Computed values

Na3PtO4 (space group P2/c) was studied in r2SCAN, where its ΔEf equals -1.31 eV atom⁻¹.
Within HSE06, CdZn2O3 (space group Cc) is found to have a ΔEf of -1.34 eV atom⁻¹.